Simulation summary

1. amorphous InGaZnO4 (cooled at 3 K/ps), Zn atom (bonded to 4 O; 3.98 Å from the defect) at interstitial H (charge +1; as a hydroxyl; nearest metals In at 2.3 Å, Zn at 2.4 Å, Zn at 2.4 Å, Ga at 2.7 Å and In at 2.8 Å): r2SCAN (remark: such values missed their lab check; a learned potential made the glass; includes a lasting rearrangement of the glass) quadrupole coupling C_Q of ⁶⁷Zn 13.1 MHz, field-gradient asymmetry η 0.46